DFT results

crystal  case  functional  remark  result
near-interface V_Ga for SiO₂ on polar-face Al₀.₂₅Ga₀.₇₅N  3.9 Å into the Al0.25Ga0.75N from interface 2, the N face, (000-1), of Al0.25Ga0.75N against SiO2, at a site bonded to 4 N  TASK  one site in one model; a metastable level in HSE06; the defect moves or rebonds away from this site; a broken-symmetry spin state; the same calculation in HSE06 missed its lab check  transition level above valence band of Al0.25Ga0.75N (+2/+1) 0.96 eV
N vacancy plus H close to the interface between Si₃N₄ and a polar face of Al₀.₂₅Ga₀.₇₅N  1.2 Å into the amorphous Si3N4 from interface 1, the metal face, (0001), of Al0.25Ga0.75N against Si3N4  TASK  one site in one model; one charge is only metastable; the glass itself may hold the carrier; the passivant doesn't stay bonded at the defect; its depth differs with its charge; the same calculation in HSE06 missed its lab check  transition level above valence band of Al0.25Ga0.75N (+4/+3) 0.33 eV; transition level above valence band of Al0.25Ga0.75N (+4/+2) 0.06 eV; transition level above valence band of Al0.25Ga0.75N (+3/+2) -0.20 eV
N on O's site near the interface of Al2O3 on Al0.25Ga0.75N(0001)  2.8 Å into the amorphous Al2O3 from interface 1, the Ga face, (0001), of Al0.25Ga0.75N against Al2O3, at a site bonded to 4 Al  DFT (r2SCAN)  one site in one model; the glass itself may hold the carrier; includes a wider rearrangement of the stack; its depth differs with its charge; the same calculation in HSE06 missed its lab check  transition level above valence band of Al0.25Ga0.75N (+2/+1) 0.23 eV; transition level above valence band of Al0.25Ga0.75N (+1/-1) 0.90 eV